Computed values

Task: estimate the RPA@r²SCAN result for TaMo2N3 (R32).
Answer: enthalpy of mixing ΔH_mix from the P-6m2 end members MoN and TaN -0.079 meV per atom